Calculated properties

Compound & Case & Functional & Remark & In 3d XPS binding energy shift vs. the mean over In atoms in the defect-free film [eV] \\
\hline
amorphous InGaZnO4 of low density (4.75 g/cm³) & In atom (neighbours O at 2.02, 2.12 and 2.14 Å; H at 1.75 Å; nearest metal Zn at 2.97 Å; 1.75 Å from the defect) at an O vacancy holding one H (charge +1; as H on metal; the missing O was bonded to 2 In and 1 Zn; nearest metals In at 2.1 Å, Zn at 2.5 Å, In at 2.6 Å, Zn at 2.9 Å and Zn at 3.7 Å) & HSE06 ΔSCF on r2SCAN geometries & not checked against measurements; a learned potential made the glass; without the cell's charged background, about 0.2 eV higher per unit of positive charge & 0.53 \\